[HSE] zinc-blende GaSb (F-43m), As on Ga's site (remark: an unsure finite-size correction): zero-phonon transition energy for hole capture by the q = 0 defect = 0.44 eV, lattice reorganization energy λ (h⁺ capture, initial q = 0) = 0.12 eV, mean energy of the phonons coupled to hole capture by a centre of charge 0 = 19 meV, lower bound to the Huang-Rhys S factor for hole capture at a centre in charge state 0 = 6.3, classical NMP hole-capture barrier (initial charge state 0) = 0.21 eV, peak emission energy E_em for hole capture at charge 0 (if radiative) = 0.32 eV
[DD-RSH-CAM] GaAs, vanadium incorporated on the Ga sublattice (remark: this method missed its lab check on levels): zero-phonon transition energy for hole capture by the q = -1 defect = 1.17 eV, lattice reorganization energy λ (h⁺ capture, initial q = -1) = 0.21 eV, mean energy of the phonons coupled to hole capture by a centre of charge -1 = 23 meV, lower bound to the Huang-Rhys S factor for hole capture at a centre in charge state -1 = 9.2, classical NMP hole-capture barrier (initial charge state -1) = 1.10 eV, peak emission energy E_em for hole capture at charge -1 (if radiative) = 0.96 eV